| crystal | symmetry | system | theory | remark | highest-frequency Γ mode without LO–TO splitting [cm⁻¹] | measured |
|---|---|---|---|---|---|---|
| ScRhNi₂ | P4/mmm, #123 | on the lattice of ScRhPt2 | HSE06 | without LO-TO splitting | 205 | - |
| Mg$_3$N$_4$SnSr | Cm | +2.25% biaxial strain in (001), no Poisson relaxation | r²SCAN | without LO-TO splitting | 687 | - |
| BeHgZn3S3Te2 | Cm | - | PBEsol | without LO-TO splitting | 480 | - |
| InY$_2$Zn | Fm-3m | (110) in-plane biaxial strain of +1.5% | PBEsol | without LO-TO splitting | 155 | - |
| AlAuTe$_2$ | I-42d | - | PBEsol | without LO-TO splitting | 307 | - |
| Cd$_3$HgSTe$_3$ | Pm | at 3 gigapascals | Stillinger-Weber (force field) | without LO-TO splitting | 357 | - |
| MgScV2N | P4/mmm | - | PET-MAD-S 1.6 (machine-learned potential) | without LO-TO splitting | 671 | - |
| Mn$_2$Mo | I4/mmm | - | r²SCAN | doubtful; without LO-TO splitting | 274 | - |
| α-cristobalite GeO$_2$ | - | uniaxial strain ∥ [100]: +2.25%, transverse dimensions constant | PBEsol | without LO-TO splitting | 916 | unstrained GeO2 (rutile, P42/mnm): highest zone-centre phonon 870 cm⁻¹ (single crystal, B2g, Raman) |
| S$_5$SeSn$_3$ | P31m | +1.5% biaxial strain in (0001), no Poisson relaxation | r2SCAN+D3(BJ) | without LO-TO splitting | 325 | - |
| MgNiScZn | F-43m | - | r²SCAN | without LO-TO splitting | 282 | - |
| MgIn2TiO6 | R3 | - | MACE-MPA-0 (machine-learned potential) | without LO-TO splitting | 645 | - |